| crystal | space group | system | functional | remark | isotropic ²⁹Si hyperfine coupling a [MHz] | axial ²⁹Si hyperfine coupling b (A∥ = a + 2b) [MHz] |
|---|---|---|---|---|---|---|
| beta-trisilicon tetranitride | - | Ge(Si)–P(Si) center, charge 0, spin 1/2, about C1 symmetry, nucleus: Si with 4 N at 1.72 to 1.74 Å, 5.93 Å from the atom with the most spin | PBEsol on HSE06 geometries | this charge is never the stable one; the isotropic part lacks core polarization | -34.9 | -1.67 |
| 4H-carborundum | - | B(Si)–Cl(C) center, 4H polytype, charge -1, spin 1/2, on the hexagonal site of C and the quasi-cubic site of Si, about C1 symmetry, nucleus: Si with 4 C at 1.88 to 1.90 Å, 2.67 Å from the atom with the most spin | DD-PBE0 on HSE06 geometries | the isotropic part lacks core polarization | -10.3 | -1.68 |
| ordered Hf0.5Zr0.5O2 | No. 7 | Si(Hf)–Ta(Hf) center, polar orthorhombic phase, Hf and Zr in alternate (001) planes, charge 0, spin 1/2, about C1 symmetry, nucleus: Si with 4 O at 1.64 to 1.69 Å, part of the defect, 4.16 Å from the atom with the most spin | DD-PBE0 on HSE06 geometries | this charge is never the stable one; the isotropic part lacks core polarization | -0.04 | -0.20 |
| Si2N2O | Cmc21 | Sc on Si's site, charge +1, spin 1, about C1 symmetry, nucleus: Si with 1 O at 1.61 Å and 3 N at 1.71 to 1.75 Å, 1.75 Å from the atom with the most spin | PBEsol on HSE06 geometries | the isotropic part lacks core polarization | 10.6 | -0.07 |
| alpha-quartz silicon(IV) oxide | No. 154 | F(O)–Zr(Si) center, charge 0, spin 1/2, about C1 symmetry, nucleus: Si with 4 O at 1.61 to 1.62 Å, 4.83 Å from the atom with the most spin | HSE06 | this charge is never the stable one; the isotropic part lacks core polarization | -37.7 | -1.93 |
| diamond cubic Si | Fd-3m | Zn on Si's site next to interstitial Cr, charge -1, spin 5/2, about C3v symmetry, nucleus: Si with 4 Si at 2.32 to 2.41 Å and 1 Cr at 2.51 Å, 2.51 Å from the atom with the most spin, mean of 3 alike | r²SCAN on HSE06 geometries | the isotropic part lacks core polarization | 8.90 | 0.90 |
| zircon-type hafnium(IV) silicate | - | Ti(Hf)–V(O) center, charge -2, spin 1, about Cs symmetry, nucleus: Si with 4 O at 1.58 to 1.65 Å, 3.16 Å from the atom with the most spin | PBEsol on HSE06 geometries | the isotropic part lacks core polarization | -6.68 | -0.46 |
| hexagonal La2O3 | P-3m1 | Ge on La's site next to Si on La's site, charge +1, spin 1/2, about C1 symmetry, nucleus: Si with 4 O at 1.64 to 1.67 Å and 2 La at 3.24 to 3.25 Å, part of the defect, 3.73 Å from the atom with the most spin | HSE06 | this charge is never the stable one; the isotropic part lacks core polarization | -0.29 | -0.35 |
| zinc-blende GaAs | F-43m | Si on Ga's site next to a vacancy of As, charge +1, spin 1/2, about Cs symmetry, nucleus: Si with 3 As at 2.39 Å, part of the defect and with the most spin | r²SCAN on HSE06 geometries | this charge is never the stable one; the isotropic part lacks core polarization | -570 | -42.6 |
| alpha-quartz germanium oxide | No. 152 | F(O)–Si(Ge) center, charge 0, spin 1/2, about C1 symmetry, nucleus: Si with 1 F at 1.60 Å and 3 O at 1.60 to 1.62 Å, part of the defect, 3.58 Å from the atom with the most spin | r²SCAN on HSE06 geometries | this charge is never the stable one; the isotropic part lacks core polarization | -4.05 | -0.40 |
| zinc blende Si0.5Ge0.5 | No. 216 | point defect Mn(i), an ordered alloy, charge 0, spin 3/2, about C3v symmetry, nucleus: Si with 4 Ge at 2.38 to 2.40 Å, 4.64 Å from the atom with the most spin, mean of 3 alike | DD-PBE0 on HSE06 geometries | the ground state is unsure; the isotropic part lacks core polarization | -4.49 | -0.40 |
| C-type yttrium(III) oxide | - | Si(Y)–V(O) center, charge +2, spin 1/2, on the Y site with 6 O at a mean 2.28 Å, about C1 symmetry, nucleus: Si with 4 O at 1.68 to 1.69 Å, part of the defect, 3.74 Å from the atom with the most spin | PBEsol on HSE06 geometries | the isotropic part lacks core polarization | 2.89 | -0.32 |
| ferroelectric orthorhombic hafnium dioxide | - | Si(Hf)–Si(Hf) center, charge +1, spin 1/2, about C1 symmetry, nucleus: Si with 4 O at 1.64 to 1.67 Å, part of the defect, 2.84 Å from the atom with the most spin | PBEsol on HSE06 geometries | a lower, rearranged state exists; the electron may be partly the host's own; the isotropic part lacks core polarization | 4.30 | -0.34 |